DFT results

When Sc2Pt3Al5 intermetallic [Cmc2_1] is calculated with r2SCAN meta-GGA, the elastic shear modulus is 46.6 GPa, the Young's modulus is 125 GPa, the Poisson ratio (ν) is 0.34, the ρ_calc is 7.97 g/cm3, the bulk modulus B is 131 GPa and the universal anisotropy factor AU is 0.51.
When Ca3Zn2In intermetallic [P4/mmm] is calculated with r2SCAN meta-GGA, the elastic shear modulus is 24.8 GPa, the Young's modulus is 61.0 GPa, the Poisson ratio (ν) is 0.23, the ρ_calc is 3.94 g/cm3, the bulk modulus B is 37.2 GPa and the universal anisotropy factor AU is 1.2.
We ran r2SCAN+rVV10 on the lanthanum indium sulfide LaInS2 [P6_3/mmc] and found that its elastic shear modulus is 18.0 GPa, its Young's modulus is 47.5 GPa, its Poisson ratio (ν) is 0.32, its ρ_calc is 4.62 g/cm3, its bulk modulus B is 43.5 GPa and its universal anisotropy factor AU is 0.02.
We ran r2SCAN+rVV10 on CH3O7PrS [P4_3] and found that its elastic shear modulus is 24.7 GPa, its Young's modulus is 62.9 GPa, its Poisson ratio (ν) is 0.27, its ρ_calc is 3.59 g/cm3, its bulk modulus B is 45.8 GPa and its universal anisotropy factor AU is 1.3.
When the yttrium aluminum boride Y2AlB2 [Cmmm] is calculated with r2SCAN meta-GGA, the elastic shear modulus is 78.0 GPa, the Young's modulus is 186 GPa, the Poisson ratio (ν) is 0.19, the ρ_calc is 4.56 g/cm3, the bulk modulus B is 95.4 GPa and the universal anisotropy factor AU is 2.4.
When Ba2Zr3O8 [C2/m] is calculated with r2SCAN meta-GGA, the elastic shear modulus is 40.7 GPa, the Young's modulus is 108 GPa, the Poisson ratio (ν) is 0.33, the ρ_calc is 5.19 g/cm3, the bulk modulus B is 105 GPa and the universal anisotropy factor AU is 1.0.
Experiment gives LiCrS2 (P-3m1) a density of 3.26 g/cm³ (ordered NiAs type, X-ray density, X-ray diffraction). When the lithium chromium sulfide LiCrS2 [P-3m1] is calculated with r2SCAN meta-GGA, the elastic shear modulus is 44.9 GPa, the Young's modulus is 110 GPa, the Poisson ratio (ν) is 0.22, the ρ_calc is 3.24 g/cm3, the bulk modulus B is 64.7 GPa and the universal anisotropy factor AU is 0.52.
We ran r2SCAN meta-GGA on the titanium molybdenum gallium carbide TiMoGaC [P-3m1] and found that its elastic shear modulus is 121 GPa, its Young's modulus is 297 GPa, its Poisson ratio (ν) is 0.22, its ρ_calc is 7.00 g/cm3, its bulk modulus B is 178 GPa and its universal anisotropy factor AU is 0.12.
Measurements on Tb3CuSnSe7 (P63) find a density of 7.0319 g/cm³ (hexagonal, calculated from lattice parameters). We ran r2SCAN meta-GGA on Tb3CuSnSe7 [P63] and found that its elastic shear modulus is 25.1 GPa, its Young's modulus is 65.3 GPa, its Poisson ratio (ν) is 0.30, its ρ_calc is 6.85 g/cm3, its bulk modulus B is 53.6 GPa and its universal anisotropy factor AU is 0.35.
When the copper niobium oxide CuNbO3 [C2/m] is calculated with r2SCAN meta-GGA, the elastic shear modulus is 25.0 GPa, the Young's modulus is 64.6 GPa, the Poisson ratio (ν) is 0.29, the ρ_calc is 4.93 g/cm3, the bulk modulus B is 37.7 GPa and the universal anisotropy factor AU is 4.9.
When BaSr3Ca8 intermetallic [Cm] is calculated with r2SCAN meta-GGA, the elastic shear modulus is 7.2 GPa, the Young's modulus is 18.5 GPa, the Poisson ratio (ν) is 0.29, the ρ_calc is 2.08 g/cm3, the bulk modulus B is 14.8 GPa and the universal anisotropy factor AU is 3.8.
We ran r2SCAN meta-GGA on Ca2Pd3GaAl4 intermetallic [P-4m2] and found that its elastic shear modulus is 22.7 GPa, its Young's modulus is 62.7 GPa, its Poisson ratio (ν) is 0.38, its ρ_calc is 5.03 g/cm3, its bulk modulus B is 85.4 GPa and its universal anisotropy factor AU is 0.25.
We ran r2SCAN meta-GGA on Ba4GaSn intermetallic [P-1] and found that its elastic shear modulus is 9.2 GPa, its Young's modulus is 23.3 GPa, its Poisson ratio (ν) is 0.27, its ρ_calc is 4.51 g/cm3, its bulk modulus B is 16.0 GPa and its universal anisotropy factor AU is 0.96.
When C6H10N3O6PZn [P-1] is calculated with r2SCAN+rVV10, the elastic shear modulus is 10.0 GPa, the Young's modulus is 26.0 GPa, the Poisson ratio (ν) is 0.30, the ρ_calc is 2.10 g/cm3, the bulk modulus B is 17.6 GPa and the universal anisotropy factor AU is 2.5.
We ran r2SCAN meta-GGA on CrThO4(IO3)2 [P2_12_12_1] and found that its elastic shear modulus is 19.1 GPa, its Young's modulus is 49.4 GPa, its Poisson ratio (ν) is 0.29, its ρ_calc is 5.51 g/cm3, its bulk modulus B is 31.3 GPa and its universal anisotropy factor AU is 2.0.
When La2PtAl6 intermetallic [P-3m1] is calculated with r2SCAN meta-GGA, the elastic shear modulus is 31.4 GPa, the Young's modulus is 83.0 GPa, the Poisson ratio (ν) is 0.32, the ρ_calc is 5.68 g/cm3, the bulk modulus B is 76.3 GPa and the universal anisotropy factor AU is 0.64.
When YZn3 intermetallic [Pnma] is calculated with r2SCAN meta-GGA, the elastic shear modulus is 44.3 GPa, the Young's modulus is 112 GPa, the Poisson ratio (ν) is 0.27, the ρ_calc is 6.56 g/cm3, the bulk modulus B is 80.4 GPa and the universal anisotropy factor AU is 0.45.
We ran r2SCAN+rVV10 on C6H9GdO9 [P2_1] and found that its elastic shear modulus is 15.4 GPa, its Young's modulus is 38.2 GPa, its Poisson ratio (ν) is 0.24, its ρ_calc is 2.70 g/cm3, its bulk modulus B is 24.3 GPa and its universal anisotropy factor AU is 1.9.
We ran r2SCAN meta-GGA on BaMg6Ga2 intermetallic [P4/mmm] and found that its elastic shear modulus is 26.4 GPa, its Young's modulus is 64.8 GPa, its Poisson ratio (ν) is 0.23, its ρ_calc is 3.20 g/cm3, its bulk modulus B is 39.2 GPa and its universal anisotropy factor AU is 2.1.
We ran r2SCAN+rVV10 on the calcium indium bismuth nitride Ca3InBi2N [Immm] and found that its elastic shear modulus is 24.3 GPa, its Young's modulus is 63.0 GPa, its Poisson ratio (ν) is 0.30, its ρ_calc is 6.22 g/cm3, its bulk modulus B is 51.6 GPa and its universal anisotropy factor AU is 2.3.
When the strontium gold zinc silicide SrAu2ZnSi [I-4m2] is calculated with r2SCAN meta-GGA, the elastic shear modulus is 21.5 GPa, the Young's modulus is 59.2 GPa, the Poisson ratio (ν) is 0.38, the ρ_calc is 9.15 g/cm3, the bulk modulus B is 81.9 GPa and the universal anisotropy factor AU is 3.2.
When MgPd5Te [P4/mmm] is calculated with r2SCAN meta-GGA, the elastic shear modulus is 49.6 GPa, the Young's modulus is 133 GPa, the Poisson ratio (ν) is 0.34, the ρ_calc is 9.56 g/cm3, the bulk modulus B is 135 GPa and the universal anisotropy factor AU is 0.78.
We ran r2SCAN meta-GGA on La4PdGa intermetallic [C2/c] and found that its elastic shear modulus is 14.6 GPa, its Young's modulus is 37.8 GPa, its Poisson ratio (ν) is 0.29, its ρ_calc is 6.92 g/cm3, its bulk modulus B is 26.1 GPa and its universal anisotropy factor AU is 1.7.
When Ca4ZnSn2 [R-3m] is calculated with r2SCAN meta-GGA, the elastic shear modulus is 26.4 GPa, the Young's modulus is 63.3 GPa, the Poisson ratio (ν) is 0.20, the ρ_calc is 3.59 g/cm3, the bulk modulus B is 35.2 GPa and the universal anisotropy factor AU is 0.00.